First-principles data

We ran r²SCAN on Zr4HfSc3 (space group Pmm2) and found that its Fermi-level DOS projected onto Sc 3d orbitals (per eV per Sc atom) is 0.81, its Fermi-level DOS projected onto Hf 5d orbitals (per eV per Hf atom) is 0.76 and its Fermi-level DOS projected onto Zr 4d orbitals (per eV per Zr atom) is 1.06.
When La2BeSiN (space group P21/m) is calculated with r²SCAN, the zz component of the N electric-field-gradient tensor in its principal axis system is -1.99 ×10²¹ V/m², the asymmetry parameter of the electric field gradient at N is 0.57, the abs(C_Q) for N is 0.982 MHz and the highest-frequency N NQR line is 0.876 MHz.
When RhCrNb2 (space group P4/mmm) is calculated with r²SCAN, the bulk modulus B_0 is 225 GPa.
We ran r²SCAN+rVV10 on C12H22CoO6 (space group P-1) and found that its shortest H–O bond length is 0.99 Å, its shortest H–C bond length is 1.08 Å, its shortest C–O bond length is 1.26 Å and its shortest Co–O bond length is 2.01 Å.
When Rh5ZrY4 (space group P4/mmm) is calculated with r²SCAN, the Bader partial charge averaged over Y sites is 1.61 e, the Bader partial charge averaged over Zr sites is 1.65 e and the Bader partial charge averaged over Rh sites is -1.62 e.
When InIr3B2 (space group Pmma) is calculated with r²SCAN, the bare Drude plasma energy is 4.27 eV, the smallest eigenvalue of the unscreened plasma frequency tensor is 2.69 eV, the lowest plasmon frequency is 22.97 eV, the α_s (opaque sample) is 49 %, the visible light transmittance of a 10 nm film is 34 % and the energy width ΔE of the hyperbolic window is 0.00 eV.
When Sn2Tl2CsCl7 (space group Imm2) is calculated with r²SCAN+rVV10, the energy separation between the two highest valence bands is 0.39 eV.
When SrPtAs (space group I41md) is calculated with r²SCAN, the n(Pt 5d) per atom summed over filled states is 9.2, the occupied Pt 5d band centre relative to E_F is -3.18 eV, the n(As 4s) per atom summed over filled states is 1.7, the occupied As 4s band centre relative to E_F is -11.32 eV, the n(As 4p) per atom summed over filled states is 4.1 and the occupied As 4p band centre relative to E_F is -3.24 eV.